Simulation summary

Crystal & Space group & Case & Theory & Remark & Result \\
\hline
amorphous Al2O3 with 7.2 OH per nm² & - & reaction O-H* + MoO2Cl2 → O-MoO2Cl* + HCl at a full inhibitor layer of CF3COOH (bound by CF3COOH + OH* → C2O2F3* + H2O; 3.6 per nm²), less one molecule per cell,, 1.11 nm² cell & HSE06-D3(BJ)//r²SCAN+rVV10 & not checked against measurements; one patch of a glass that a learned potential made; the slab has a lower form & saddle-point energy relative to the isolated reactants -0.37 eV; ETS − EIS, with the adsorbed state as initial state (IS) 0.82 eV; reaction energy with the products still adsorbed, referenced to the separated reactants -0.76 eV; reaction energy from the separated reactants to the separated products -0.38 eV \\
polar orthorhombic (Pca21) Hf0.5Zr0.5O2 with Mg on 6.25% of the cation sites and compensating vacancies on 3.12% of the O sites & - & (001) film at 0% biaxial strain, one quasi-random Hf15Zr15Mg2O62 cell, single domain, axis 1 the long one and 3 along the polarization as counted from fluorite & DFT-PBEsol & not checked against measurements & C44 70 GPa; C55 73 GPa; C66 98 GPa \\
near-interface oxygen vacancy in a-SiO₂/a-InGaZnO₄ & - & 3.1 Å into the amorphous InGaZnO4 from interface 2, total charge 0, reaction: the O vacancy + H2 → 2 H on its cations & HISS & one path at one site in one model; an end point may not be fully relaxed; the path dips below its start; the reactants have a lower arrangement; not checked against measurements & initial-state energy relative to the isolated neutral site and gas-phase H₂ 1.27 eV \\
Si–N bond cleavage by aqueous H₂F₃⁻ in the silicon nitride cluster model SiF₃-N(SiH₃)₂ & - & 3 additional explicit water molecules, 1 M etchant, associative mechanism & ωB97M-V/C-PCM//B3LYP-D4 & this method missed its lab check; ωB97M-V's Si-N barriers are far below those from measured etch rates & overall free-energy barrier ΔG‡ (25 °C, largest climb from the reactants or any earlier minimum) 33.9 kJ/mol; decadic logarithm of the Eyring–Polanyi rate per bond in s⁻¹ at 25 °C with etchant at 1 mol dm⁻³ 6.9 \\
one ruthenium atom incorporated in MnP-type RhSi at the rhodium lattice site 0.8 Å below the (011) surface terminated by silicon & - & indexed with b < a < c & RPBE on rescaled rev-vdW-DF2 geometries & the same calculation in rev-vdW-DF2 missed its lab check on pure metals & substitution energy of Ru for Rh relative to bulk Ru and bulk Rh 0.77 eV; E_seg (vs. equivalent site 3.3 Å deep, negative when this site is preferred) 0.19 eV \\
Ag (fcc) Σ=3 asymmetric tilt boundary, GB planes (11-1)/(-1-15), rotation axis [1-10] & - & - & DFT-r2SCAN & not checked against measurements; a lower structure may exist; may depend on the cell's size; the boundary is a wide layer & separation energy per unit area with respect to the crystal's relaxed free surfaces 1.59 J/m^2 \\
wurtzite ZnO doped with 75% Mg on the cation sites & - & zero stress, one Mg₃₆Zn₁₂O₄₈ special quasirandom structure (SQS) & DFT-r2SCAN & not checked against measurements & longitudinal sound velocity v33^D 7.52 km s⁻¹ \\
methyl-terminated amorphous SiO₂ with residual OH (2.8 Si-CH₃ and 1.4 OH per nm²), a model of SiOCH & - & reaction O-H* + Ru(dmbd)(CO)3 → O-Ru(CO)3(dmbd·H)* (Ru(dmbd)(CO)3 = tricarbonyl(2,3-dimethylbutadiene)ruthenium) at a full inhibitor layer of bis(dimethylamino)dimethylsilane (bound by SiMe2(NMe2)2 + H* → SiC4H12N* + C2H7N; 0.7 per nm²), A = 1.45 nm², P = 10 Pa & transition-state theory on HSE06-D3(BJ)//r²SCAN+rVV10 & not checked against measurements; one patch of a glass that a learned potential made; the slab may have a lower form; with estimated vibrations & log10 of the rate constant from the adsorbed state in s⁻¹ at 250 °C -19.3 \\
one oxygen atom introduced into the amorphous Ti₄₂Si₈N₅₀ structure & - & mean over cells, most stable site half filled in equilibrium with ideal triplet O2 gas & PBEsol on rescaled r²SCAN geometries & not checked against measurements; a learned potential made the glass & log₁₀(p/bar) of the gas at 25 °C -138.7; log₁₀(p/bar) of the gas at 100 °C -108.9; log₁₀(p/bar) of the gas at 400 °C -56.2 \\
gas-phase dissociation TaCl4(OiPr) → TaCl4 + OiPr & - & - & r²SCAN-D4//ωB97X-D3(BJ) & not checked against measurements & bond dissociation energy (BDE) at 0 K 4.17 eV \\
initially clean Ru(0001) after adsorption of 7.9 F atoms per nm² & - & 0.76 nm² surface cell & r²SCAN+rVV10 & from a provisional projection & mean F–Ru pair ICOHP at the fcc adsorption site (added F coordinated by 3 Ru) -1.44 eV; ICOBI_avg(F–Ru) for fcc-hollow F adatoms each bound to 3 Ru 0.17 \\
a-InZnO (In:Zn = 1:1) & - & O atom (neighbours Zn at 1.96 Å (which has 4 O), In at 2.03 Å (5 O), In at 2.13 Å (5 O); 2.53 Å from the defect) at an O vacancy (charge +2; the missing O was bonded to 4 In; nearest metals In at 2.1 Å, In at 2.3 Å, In at 2.6 Å, In at 2.7 Å and Zn at 3.0 Å) & DFT-r2SCAN & not checked against measurements; a learned potential made the glass; includes a lasting rearrangement of the glass; without the cell's charged background, about 0.2 eV higher per unit of positive charge; with the core hole its sign may differ & O 1s binding energy shift in the initial-state approximation, relative to the O mean in the pristine film 0.11 eV; initial-state chemical shift of the O 1s XPS binding energy from the same atom's defect-free value -0.31 eV \\
ferroelectric Pca2_1 Hf₀.₅Zr₀.₅O₂(001) film sandwiched between W(110) electrodes under short-circuit conditions & - & 8 cation planes thick, ordered alloy, bcc W strained to fit the film, abrupt single-domain model, polarization counted from cubic fluorite, with 1/6 O added for each outermost cation at its top interface, polarized toward the top interface, at the interface that the polarization points toward & r²SCAN+rVV10 & not checked against measurements & distance between the film's outermost cation plane and the first electrode plane 2.60 Å; out-of-plane buckling of the electrode's atomic layer adjacent to the film 0.38 Å; Q_Bader/A of the electrode's nearer half 1.10 e/nm²; mean O Bader charge (outermost O sites of the film) -1.26 e; maximum O–cation rumpling at the film's termination (positive for O outward) 1.17 Å \\
Al(111)/wz-Al₀.₆₇Sc₀.₃₃N(0001)/Al(111) heterostructure under short-circuit conditions & - & 8 cation planes thick, ordered alloy with zigzag chains of the rarer cation, fcc Al strained to fit the film, abrupt single-domain model, with 1/3 O added for each outermost cation at its top interface, polarized away from the top interface & PBEsol on r²SCAN+rVV10 geometries & the same calculation in HSE06 missed its lab check; an electrode reconstructed & Φn (P pointing away from the interface) 1.54 eV; EC − EF at the interface that the polarisation points towards 0.73 eV; Φp (P pointing away from the interface) 1.03 eV; hole barrier height for polarization directed toward the interface 1.84 eV \\
decomposition of chemisorbed or physisorbed CH₃CCHCCH₂ to surface-bound CH₂CCHCCH₂ and H on Ni/Si-terminated NiSi(111) & - & - & rev-vdW-DF2 & - & d(C–H) at the transition state for the bond being cleaved 1.62 Å; TS imaginary mode frequency with a frozen slab (absolute value) 920 cm-1; total net Bader charge of the adsorbed species in the TS geometry -2.44 e; ZPE correction to Ea,fwd -0.16 eV \\
diamond cubic Si & Fd-3m & In on Si's site, charge 0, spin 1/2, about Cs symmetry, nucleus: Si with 4 Si at 2.35 to 2.36 Å, 3.72 Å from the atom with the most spin & r²SCAN on HSE06 geometries & the cell is far too small for this state; the isotropic part lacks core polarization & Si-29 contact hyperfine constant -7.36 MHz; A_dip(²⁹Si) (A∥ = A_iso + 2A_dip) -3.45 MHz \\
the gas-phase reaction Ni(EtCp)2 + H2 → Ni(EtCp)H + EtCpH & - & - & transition-state theory on ωB97M-V//PBE0-D3(BJ) & not checked against measurements; oxidative addition wasn't searched & log10(k_obs/s⁻¹) under pseudo-first-order conditions, 100 Pa co-reactant, 200 °C -13.2; log10(k_obs/s⁻¹) under pseudo-first-order conditions, 100 Pa co-reactant, 300 °C -10.2; log10(k_obs/s⁻¹) under pseudo-first-order conditions, 100 Pa co-reactant, 400 °C -8.1 \\
Rh(C2H4)2Cp adsorbed on Rh(111) precovered with 5.7 NH per nm² & - & surface cell area 1.57 nm² & rev-vdW-DF2 & - & r_max(Rh–C), adsorbate-internal bonds 2.29 Å; longest C-C bond length in the adsorbate 1.44 Å \\
gaseous Sn(OMe)3⁻ & - & singlet, anion of: trimethoxotin & ωB97X-D3(BJ) & - & zero-point vibrational energy (ZPVE) 3.349 eV \\
CuAu-I ordered InGaAs2 & P-4m2 & Hf migration by the interstitial mechanism, an ordered alloy, path: the lowest for long-range travel within one plane, charge +2 & DFT-HSE06 & a rival form or path lies close; not checked against measurements & lowest principal value of the elastic dipole difference, saddle point minus orientation-averaged ground state (positive = expansive) -6.7 eV; intermediate principal value of the saddle-point elastic dipole tensor relative to the orientation-averaged ground state (positive = expansive) -2.9 eV; maximum eigenvalue of the elastic dipole difference P_saddle − ⟨Pgs⟩, with ⟨ ⟩ the average over orientations (positive = expansive) 0.0 eV \\
wurtzite beryllia & - & Cl dopant on an O site (Cl_O), net charge +1 e & DFT-HSE06 & - & interatomic separation r(Cl-Be) for the 3 Be atoms closest to Cl 1.96 Å; longitudinal force constant ΦL(Cl–Be) for the 3 Be atoms nearest to Cl 6.5 eV/Å²; Cl–Be distance (4th nearest Be atom) 2.02 Å; bond-stretching force constant k between Cl and its 4th closest Be atom 3.9 eV/Å² \\
amorphous InGaZnO_x (In/Ga/Zn molar ratio 5/1/3) & - & In atom (bonded to 5 O at 2.06 to 2.53 Å), quenched, defect-free, sample ID 2 & r²SCAN with semicore states & such values missed their lab check, which had only other elements; a learned potential made the glass & C_Q(¹¹⁵In) 301 MHz \\
Pd + W system (two neutral atoms in free space) & - & spin-polarized (unrestricted), lowest state found & scalar-relativistic r²SCAN & - & number of spin-up minus spin-down electrons with the atoms 0.9 Å apart 4; number of spin-up minus spin-down electrons with the atoms 1 Å apart 4; number of spin-up minus spin-down electrons with the atoms 1.1 Å apart 4; number of spin-up minus spin-down electrons with the atoms 1.2 Å apart 4; number of spin-up minus spin-down electrons with the atoms 1.3 Å apart 4; number of spin-up minus spin-down electrons with the atoms 1.4 Å apart 2 \\
gas-phase reaction Ir(Me-amd)(C2H4)2 + NH3 → Ir(NH2)(C2H4)2 + HMe-amd & - & Me-amd: N,N'-dimethylacetamidinato & PBE0-D3(BJ) & not checked against measurements; the saddle lies below the separated products; the reactants first form a complex; the barrier from the reactants' complex may be much higher & one-step enthalpic barrier at 298 K, measured from the isolated reactants -17.3 kJ/mol; entropy of the transition state relative to the separated reactants at 298 K and 1 bar, single step -183 J/(mol K) \\